Calculated properties

Calculations on the gas-phase reaction HfH4 + NH3 → HfH3(NH2) + H2 with transition-state theory on ωB97M(2)//PBE0-D3(BJ) (remark: not checked against measurements; the reactants first form a complex; the barrier from the reactants' complex may be much higher) yield a decadic logarithm of the rate per molecule (s⁻¹) at T = 200 °C with 100 Pa of the co-reactant of 6.4, a decadic logarithm of the rate per molecule (s⁻¹) at T = 300 °C with 100 Pa of the co-reactant of 6.0 and a decadic logarithm of the rate per molecule (s⁻¹) at T = 400 °C with 100 Pa of the co-reactant of 5.8.
Calculations on the gas-phase DEA channel HfO(OH) + e⁻ → HfO⁻ + OH with r²SCAN-D4//ωB97X-D3(BJ) (remark: not checked against measurements) yield a thermochemical reaction threshold ΔE(0 K) of 4.16 eV.
Calculations on the surface reaction SiHI₂_ads → SiI₂_ads + H_ads on CoSi₂(110), Co/Si termination with r²SCAN+rVV10//rev-vdW-DF2 (remark: not checked against measurements; an adsorbate has partly split) yield a reaction energy at infinite separation of the adsorbed species of -0.04 eV.
With DD-RSH-CAM, we obtain for Sb_Zn in ZnTe an E_ZPL (hole capture, initial charge 0) of 1.48 eV, a Franck–Condon shift for hole capture at charge 0 of 0.38 eV, a mean phonon energy E_ph for capture of a hole by the 0 charge state of 11 meV, a lower-bound Huang-Rhys factor for capture of a hole by the defect with charge 0 of 33.8, a classical barrier for nonradiative hole capture in charge state 0 of 0.79 eV and a free-to-bound emission peak (radiative hole capture, initial q = 0) of 1.10 eV.
Calculations on the reaction Mo((CH3)3CN)2(N(CH3)2)2(NH3)* → Mo((CH3)3CN)2(N(CH3)2)(NH3)* + N(CH3)2* on Mo/N-terminated β-Mo2N(001) with rev-vdW-DF2 (remark: the program warned about an electronic state) yield a TS Mo···N distance (bond cleavage) of 3.66 Å, a modulus of the imaginary harmonic frequency of the transition structure on a rigid slab of 119 cm-1, a net atomic Bader charges summed over the adsorbate in the transition state of -1.42 e and a ZPE(TS) − ZPE(reactant state) of -0.07 eV.
Calculations on interstitial H near the interface of SiO₂ with GaN of either polarity (N-face (0001̄) GaN/SiO₂ interface 2, 4.8 Å on the GaN side, bonded to 1 N in charge state +1, to 3 Ga in charge state -1) with TASK (remark: one site in one model; shallow levels aren't counted) yield a charge state with minimum formation energy at the GaN VBM of 1 e and a charge state with the lowest formation energy for E_F at the CBM of GaN of -1 e.
Calculations on Se(SiMe3)2 adsorbed on hydroxylated α-Al2O3(0001), with 15.3 bridging OH per nm² (molecularly adsorbed at 0.73 per nm²) with ωB97M-V//r²SCAN+rVV10 (remark: not checked against measurements) yield an adsorption energy, negative when adsorption is favourable of -0.96 eV.
With r²SCAN-D4//ωB97X-D3(BJ), we obtain for the gas-phase ion-pair dissociation e⁻ + CoFCl → CoCl⁺ + F⁻ + e⁻ (remark: not checked against measurements) a thermochemical reaction threshold ΔE(0 K) of 10.48 eV.
Calculations on the gas-phase reaction SiCl(CH3)3 + Si(NH2)4 → Si(CH3)3(NH2) + SiCl(NH2)3 (second reactant: a molecular model of an amino group; surface modeled: silicon nitride) with ωB97M-V//ωB97X-D3(BJ) (remark: not checked against measurements) yield a 298 K reaction enthalpy of 15.1 kJ/mol, a reaction free energy ΔG at 100 °C and 1 bar of 2.6 kJ/mol, a reaction free energy ΔG at 200 °C and 1 bar of -0.6 kJ/mol, a reaction free energy ΔG at 300 °C and 1 bar of -3.9 kJ/mol and a reaction free energy ΔG at 400 °C and 1 bar of -7.3 kJ/mol.
With RPBE ΔSCF on r²SCAN+rVV10 geometries, we obtain for an O atom (bonded to N, and to Mo of the surface) of intact adsorbed N2O on bare Mo(110) (coverage 0.89 per nm²) (remark: at best metastable, as a reacted form is lower) an O 1s core-level binding energy (CLBE, Fermi-level reference, aligned to one measured peak) of 530.70 eV.
With transition-state theory on optB88-vdW//r²SCAN+rVV10, we obtain for tricarbonyl(cycloheptatriene)molybdenum adsorbed on a full inhibitor layer of butylphosphonic acid (bound by BuPO3H2 → PC4H10O3* + ½ H2; 5.6 per nm²), less one molecule per cell, on clean TiN (100) facet (supercell area of 1.78 nm²) (remark: not checked against measurements; its electronic state is in doubt; with estimated vibrations) a log10 of the rate constant for non-dissociative desorption in s⁻¹ at 150 °C of 10.5, a log10 of the rate constant for non-dissociative desorption in s⁻¹ at 250 °C of 12.0 and a log10 of the rate constant for non-dissociative desorption in s⁻¹ at 350 °C of 12.9.
With r²SCAN+rVV10, we obtain for RuO4 adsorbed on a full inhibitor layer of butanoic acid (bound by nPrCOOH + OH* → C4H7O2* + H2O; 3.4 per nm²) on amorphous SiO2 with 4.1 OH per nm² (1.45 nm² cell) (remark: one patch of a glass that a learned potential made; the slab has a lower form) a smallest separation between an Ru atom of the molecule and an O atom of an inhibitor of 2.93 Å, a z-position of the precursor Ru relative to the top heavy atom of the undisturbed layer of -1.9 Å and a net charge of the adsorbed molecule by Bader charge analysis of -0.04 e.
With scalar-relativistic ωB97M-V, we obtain for a free pair of neutral tantalum and tungsten atoms (head-on approach along the lowest potential curve found, at the stated c.m. energy) (remark: not checked against measurements; lacks spin-orbit coupling, which matters here) a r_min at 1 eV of 1.757 Å, a r_min at 3 eV of 1.693 Å, a r_min at 10 eV of 1.564 Å, a r_min at 30 eV of 1.400 Å and a r_min at 100 eV of 1.182 Å.
With r²SCAN+rVV10 on rescaled rev-vdW-DF2 geometries, we obtain for B-substituted C54-TiSi₂(131) (one Ti site, 0.6 Å below the Si/Ti-terminated surface) (boron atom shifts off its nominal site on relaxing, crystal axes a < b < c) (remark: the same calculation in rev-vdW-DF2 missed its lab check on pure metals; metastable, as a structure with a displaced host atom lies over 1 eV lower) an E_subst for B replacing Ti, with μ(B) = E(BH₃, gas) − (3/2)E(H₂, gas) and μ(Ti) = E(solid Ti) per atom of 2.95 eV.
With HSE06 hybrid DFT, we obtain for Nᵢ in beta-Ga₂O₃ (charge 0, spin 1/2, about C1 symmetry, nucleus: O with 3 Ga at 1.83 to 1.94 Å, 2.88 Å from the atom with the most spin) a ¹⁷O HFC principal value A_ii (lowest in magnitude) of -3.22 MHz, an intermediate-magnitude principal value of the ¹⁷O hyperfine tensor of -3.34 MHz, a ¹⁷O principal hyperfine coupling constant (largest in magnitude) of -9.51 MHz and a core spin-polarisation contribution to A_iso(¹⁷O) of 1.44 MHz.
With harmonic transition-state theory on rev-vdW-DF2, we obtain for the elementary step cyclo[C(CHC)CCHCHCH]* → cyclo[C(CHC)CCCHCH]* + H* on the Ir(111) surface (remark: this method missed its lab check on barriers) a log10(k_f/s⁻¹) at 200 °C of 3.6, a log10(k_f/s⁻¹) at 300 °C of 5.5, a log10(k_f/s⁻¹) at 400 °C of 6.9 and a log₁₀(k_−1/s⁻¹), reverse step, per site with θ = 1 for each reacting adsorbate, T = 300 °C of 7.5.